First-principles data

## Ge(111) covered by 1 ML H (one per top Ge atom), etch step (*Ge)3Ge(CH3) + HCl(g) → (*Ge)2GeCl(CH3) + *GeH (HCl breaking the Ge-Ge back bond), cell area 1.25 nm²
transition-state theory on ωB97M-V//r²SCAN+rVV10 results
remark: r2SCAN+rVV10 missed its lab check on barriers; a lower path may exist
log10 of the reaction rate per free site (s⁻¹) from the gas at 1 Torr and 25 °C: -27.9
log10 of the reaction rate per free site (s⁻¹) from the gas at 1 Torr and 250 °C: -14.8
log10 of the reaction rate per free site (s⁻¹) from the gas at 1 Torr and 600 °C: -7.6
log10 of the rate constant (s⁻¹) from the adsorbed state at 25 °C: -20.9

## α-cristobalite SiO2(101) with 4.9 single silanols per nm², etch step (*O)SiCl3 + HCl(g) → *OH + SiCl4(g) (HCl breaking the last Si-O back bond; once the site has reacted with 2 HCl), 1.63 nm² cell
transition-state theory on r²SCAN+rVV10 results
remark: this method missed its lab check on barriers
log10 of the reaction rate per free site in s⁻¹ from the gas phase at 1 Torr and 25 °C: -21.6
log10 of the reaction rate per free site in s⁻¹ from the gas phase at 1 Torr and 250 °C: -11.5
log10 of the reaction rate per free site in s⁻¹ from the gas phase at 1 Torr and 600 °C: -6.0
log10 of the rate constant in s⁻¹ for reaction from the adsorbed state at 25 °C: -19.8
log10 of the rate constant in s⁻¹ for reaction from the adsorbed state at 250 °C: -6.3
log10 of the rate constant in s⁻¹ for reaction from the adsorbed state at 600 °C: 0.9